Computed values

r²SCAN+rVV10 gives Mo1 Se2 Sn2 Te4 (space group P3m1) a ρ of 6.881 g cm⁻³, an average nearest-neighbor distance of 3.071 Å, a cell parameter a of 3.339 Å, a lattice parameter c of 25.04 Å and an average Sn-site bond length (6 nearest neighbors) of 3.338 Å.
BEEF-vdW predicts that Ga1 In5 P4 Sb2 (space group Pmm2) (biaxially strained by +1.6% in the (010) plane) has a V/N of 29.5 Å3/atom.
r2SCAN predicts that Al3 Cu1 Pt1 Rh1 (space group Pmm2) has a ρ of 7.439 g cm⁻³, an average nearest-neighbor distance of 2.469 Å, a cell parameter a of 4.106 Å, a lattice parameter b of 4.274 Å, a lattice parameter c of 5.629 Å and an average Rh-site bond length (10 nearest neighbors) of 2.794 Å.
r2SCAN predicts that TaWN2 (space group Imm2) has a N(E) within ~0.2 eV of E_F of 0.343 states/eV per atom, a G_VRH of 220.9 GPa, a Young's modulus E in the Hill approximation of 555.0 GPa, a Poisson's ratio (Hill) of 0.256, a longitudinal sound speed in the polycrystalline material of 6.576 km/s and a polycrystalline transverse sound velocity of 3.765 km/s.
PBEsol gives Hg3 Ir2 Sc3 (space group P-62m) a V/N of 18.9 Å3/atom.
PBEsol gives SmSF (space group P4/nmm) (at 4 GPa) a N(E) within ~0.2 eV of E_F of 2.899 states/eV per atom, a spin polarization near the Fermi level of 99.28 % and a max. atomic spin moment m_s of 5.102 μ_B.
SevenNet-l3i5 (machine-learned potential) predicts that Ag3 Pt3 Ru2 (space group Pmm2) has a V/N of 16.0 Å3/atom.
GAM gives FePtO4 (space group Imm2) a V/N of 11.0 Å3/atom.